## BaAsF [Cmcm], (001)-oriented surface, 10.8 Å thick
r2SCAN+SOC results
remark: doubtful
vacuum work function: 2.79 eV

## W [Pm-3n], (110) surface, 4.4 Å film
HSE06 results
vacuum work function: 4.58 eV
measured: W (Im-3m): work function 5.25 eV ((110) face, clean surface before Cs exposure)

## Ir2Co [C2/m], (100)-oriented surface, 4.7 Å thick
PBEsol+SOC results
vacuum work function: 5.23 eV

## Zr4MnRh3 [P4/mmm], (110)-oriented surface, 4.6 Å thick
r²SCAN results
vacuum work function: 3.67 eV

## CoAgCu4 [P4mm], (110)-oriented surface, 5.5 Å thick
HISS results
vacuum work function: 4.32 eV

## SrAl [P63/mmc], (10-10) surface, 11.6 Å film
LDA results
vacuum work function: 2.95 eV

## VSiO3 [C2/c], (001) surface, 5.0 Å film
PBEsol results
remark: not the ground state
vacuum work function: 4.68 eV

## ScNi2Zn [P4/mmm], (110)-oriented surface, 8.8 Å thick
LDA results
vacuum work function: 4.14 eV

## ZrAuCu [P-6m2], (11-20)-oriented surface, 8.9 Å thick
HSE06 results
vacuum work function: 4.22 eV

## Hf4BiAsP2 [P-6m2], (11-20) surface, 9.3 Å film
HISS results
vacuum work function: 4.04 eV

## CuAl4 [R-3m], (0001)-oriented surface, 11.1 Å thick
HISS results
vacuum work function: 3.98 eV

## VWSi4 [P4/mmm], (110)-oriented surface, 9.0 Å thick
r²SCAN results
vacuum work function: 4.18 eV

## Mg2Pd3Sn [P-3m1], (10-10)-oriented surface, 11.7 Å thick
AM05 results
vacuum work function: 3.35 eV

## CaMgGe [Pnma], (100)-oriented surface, 18.5 Å thick
PBEsol results
remark: doubtful
vacuum work function: 2.17 eV

## Rh2Ga5 [C2/c], (001)-oriented surface, 10.7 Å thick
HISS results
vacuum work function: 4.21 eV

## HfZr2Rh2NiAl3 [Amm2], (010) surface, 6.1 Å film
WC results
vacuum work function: 3.29 eV